{"compound": "diamond (C)", "system": "Zn_C, charge 0, spin 1, about C2v symmetry, nucleus: C with 4 C at 1.53 to 1.55 Å, 4.53 Å from the atom with the most spin, mean of 4 alike", "method": "DD-PBE0 on HSE06 geometries", "carbon-13 contact hyperfine coupling [MHz]": 5.41, "dipolar part of the ¹³C hyperfine interaction, (A∥ − A_iso)/2 [MHz]": 1.17, "net unpaired spin inside the atomic Voronoi polyhedron [electrons]": 0.016}
{"compound": "4H-SiC", "space_group": "P6_3mc, no. 186", "system": "(Cl_C + Sc_Si) complex, 4H polytype, charge -1, spin 1/2, on the hexagonal site of C and the quasi-cubic site of Si, about C1 symmetry, nucleus: C with 4 Si at 1.84 to 1.90 Å, 1.84 Å from the atom with the most spin", "method": "HSE06 hybrid DFT", "carbon-13 contact hyperfine coupling [MHz]": 31.3, "dipolar part of the ¹³C hyperfine interaction, (A∥ − A_iso)/2 [MHz]": 1.92, "net unpaired spin inside the atomic Voronoi polyhedron [electrons]": 0.029, "s-projected spin magnetization within the atom's PAW sphere [electrons]": 0.004, "Np↑ − Np↓ in the atom's PAW sphere [electrons]": 0.005}